Calculated properties

compound; space group; system; method; remark; result
CoPtGeSi; Pmn21; (100) surface, 5.2 Å film; r²SCAN; -; "nearest-neighbor distance averaged over all atoms 2.296 Å; film thickness (nucleus to nucleus) 3.495 Å; shortest interatomic distance d_min 2.220 Å"
Mo1 Se1 Te1; P63mc; 2D sheet, 2 monolayers; rVV10; -; "nearest-neighbor distance averaged over all atoms 2.642 Å; separation of the outermost nuclei along the surface normal 10.36 Å; mean spacing of neighbouring layers 6.844 Å"
Cd3 S1 Se1 Te1(100) surface; Imm2; 8.9 Å thin film; GGA-PBE; -; "nearest-neighbor distance averaged over all atoms 2.616 Å; film thickness (nucleus to nucleus) 7.131 Å; shortest interatomic distance d_min 2.519 Å"
Ta2VSi6; C222; (001) surface, 13.0 Å film; GGA-PBEsol; -; "nearest-neighbor distance averaged over all atoms 2.522 Å; film thickness (nucleus to nucleus) 10.84 Å; shortest interatomic distance d_min 2.488 Å"
Na4 S1 Se1(101) surface; P4/mmm; 15.3 Å thin film; r²SCAN; -; "nearest-neighbor distance averaged over all atoms 2.835 Å; film thickness (nucleus to nucleus) 13.26 Å; shortest interatomic distance d_min 2.786 Å"
Nb1 W1(010) surface; Cmme; 4.6 Å thin film; GGA-PBE; -; "nearest-neighbor distance averaged over all atoms 2.679 Å; film thickness (nucleus to nucleus) 2.292 Å; shortest interatomic distance d_min 2.555 Å"
Co1 Cu4(100) surface; C2/m; 7.3 Å thin film; GGA-PBEsol; -; "nearest-neighbor distance averaged over all atoms 2.457 Å; film thickness (nucleus to nucleus) 6.396 Å; shortest interatomic distance d_min 2.446 Å"
InGaAs2; Cm; (010) surface, 6.3 Å film; GGA-PBE; -; "nearest-neighbor distance averaged over all atoms 2.538 Å; film thickness (nucleus to nucleus) 4.823 Å; shortest interatomic distance d_min 2.468 Å"
TaNiSi; F-43m; (110) surface, 4.0 Å film; GGA-PBEsol; -; "nearest-neighbor distance averaged over all atoms 2.361 Å; film thickness (nucleus to nucleus) 2.074 Å; shortest interatomic distance d_min 2.315 Å"
Rh2O3(II)-type Al2O3(010) surface; -; 4.8 Å thin film; GGA-PBEsol; -; "nearest-neighbor distance averaged over all atoms 1.823 Å; film thickness (nucleus to nucleus) 4.121 Å; shortest interatomic distance d_min 1.731 Å"
Al1 N6 Sc5(100) surface; C2/m; 13.4 Å thin film; GGA-PBE; -; "nearest-neighbor distance averaged over all atoms 2.161 Å; film thickness (nucleus to nucleus) 11.02 Å; shortest interatomic distance d_min 2.102 Å"
RhPtAl2; P4/mmm; (110) surface, 8.8 Å film; GGA-PBE; -; "nearest-neighbor distance averaged over all atoms 2.553 Å; film thickness (nucleus to nucleus) 6.694 Å; shortest interatomic distance d_min 2.468 Å"
C2 Ga1 Ta1(11-20) surface; R3m; 5.2 Å thin film; GGA-PBE; -; "nearest-neighbor distance averaged over all atoms 1.993 Å; film thickness (nucleus to nucleus) 3.507 Å; shortest interatomic distance d_min 1.941 Å"
As3 Ga5 P2(11-20) surface; R3m; 3.9 Å thin film; GGA-PBEsol; -; "nearest-neighbor distance averaged over all atoms 2.344 Å; film thickness (nucleus to nucleus) 2.597 Å; shortest interatomic distance d_min 2.284 Å"
orthorhombic MgGeN2(010) surface; Pna21; 6.7 Å thin film; GGA-PBE; -; "nearest-neighbor distance averaged over all atoms 1.872 Å; film thickness (nucleus to nucleus) 5.343 Å; shortest interatomic distance d_min 1.759 Å"
Nb1 Ni1 O4(001) surface; P2/c; 5.0 Å thin film; r²SCAN; -; "nearest-neighbor distance averaged over all atoms 1.853 Å; film thickness (nucleus to nucleus) 4.148 Å; shortest interatomic distance d_min 1.829 Å"
Co1 F4 Li1(010) surface; P21/c; 7.2 Å thin film; GGA-PBE; not the ground state; "nearest-neighbor distance averaged over all atoms 1.857 Å; film thickness (nucleus to nucleus) 6.585 Å; shortest interatomic distance d_min 1.785 Å"
MnO2; -; (100) film, about 9 Å thick, with Se for the outermost O; LDA; -; "nearest-neighbor distance averaged over all atoms 1.927 Å; separation of the outermost nuclei along the surface normal 9.820 Å; separation between a replacement atom and the closest atom in the rest of the thin film 2.379 Å"
Al1 Ga1 S3(010) surface; Cc; 9.6 Å thin film; r²SCAN; -; "nearest-neighbor distance averaged over all atoms 2.226 Å; film thickness (nucleus to nucleus) 9.314 Å"
F4 In1 Li1(010) surface; Pbcn; 11.7 Å thin film; GGA-PBEsol; -; "nearest-neighbor distance averaged over all atoms 1.958 Å; film thickness (nucleus to nucleus) 10.47 Å; shortest interatomic distance d_min 1.883 Å"
GaAlN2; -; (11-20) film, about 8 Å thick, with Sc for the outermost Ga; GGA-PBE; -; "nearest-neighbor distance averaged over all atoms 1.894 Å; separation of the outermost nuclei along the surface normal 6.756 Å; separation between a replacement atom and the closest atom in the rest of the thin film 2.026 Å"
Sc3AlN4; C2/m; (010) surface, 6.2 Å film; GGA-PBEsol; -; "nearest-neighbor distance averaged over all atoms 1.980 Å; film thickness (nucleus to nucleus) 4.601 Å; shortest interatomic distance d_min 1.884 Å"
MoCrSiGe; P21; (001) surface, 14.5 Å film; GGA-PBE; -; "nearest-neighbor distance averaged over all atoms 2.442 Å; film thickness (nucleus to nucleus) 13.44 Å; shortest interatomic distance d_min 2.351 Å"
cubic Ag2O(111) surface; Pn-3m; 8.1 Å thin film; GGA-PBEsol; -; "nearest-neighbor distance averaged over all atoms 2.044 Å; film thickness (nucleus to nucleus) 6.734 Å; shortest interatomic distance d_min 2.016 Å"
Ge1 Ru1 Ti1(001) surface; P4/nmm; 12.1 Å thin film; GGA-PBEsol; -; "nearest-neighbor distance averaged over all atoms 2.580 Å; film thickness (nucleus to nucleus) 9.433 Å; shortest interatomic distance d_min 2.559 Å"
HfMoN2; P-6m2; (11-20) surface, 7.5 Å film; GGA-PBE; -; "nearest-neighbor distance averaged over all atoms 2.107 Å; film thickness (nucleus to nucleus) 6.078 Å; shortest interatomic distance d_min 2.030 Å"
Pb8 S3 Se5; -; 2D sheet; r²SCAN; -; "nearest-neighbor distance averaged over all atoms 2.741 Å; separation of the outermost nuclei along the surface normal 2.868 Å; unit cell dimension a 12.24 Å; unit-cell parameter b 12.24 Å; average distance between Se and its 5 nearest neighbours 3.015 Å; average distance between S and its 5 nearest neighbours 2.970 Å"
ZrNbP; Pnma; (001) surface, 8.2 Å film; GGA-PBEsol; -; "nearest-neighbor distance averaged over all atoms 2.562 Å; film thickness (nucleus to nucleus) 6.479 Å; shortest interatomic distance d_min 2.505 Å"
InGaSb2; P3m1; (11-20) surface, 4.4 Å film; GGA-PBEsol; -; "nearest-neighbor distance averaged over all atoms 2.647 Å; film thickness (nucleus to nucleus) 3.021 Å; shortest interatomic distance d_min 2.604 Å"
Ga1 Li2 Pt1(110) surface; F-43m; 6.3 Å thin film; GGA-PBEsol; -; "nearest-neighbor distance averaged over all atoms 2.520 Å; film thickness (nucleus to nucleus) 4.818 Å; shortest interatomic distance d_min 2.426 Å"
TiNbO4; Cmmm; (100) surface, 9.9 Å film; GGA-PBEsol; -; "nearest-neighbor distance averaged over all atoms 1.918 Å; film thickness (nucleus to nucleus) 9.118 Å; shortest interatomic distance d_min 1.817 Å"
Fe4 Ni3(110) surface; C2/m; 7.9 Å thin film; GGA-PBE; -; "nearest-neighbor distance averaged over all atoms 2.381 Å; film thickness (nucleus to nucleus) 7.096 Å; shortest interatomic distance d_min 2.293 Å"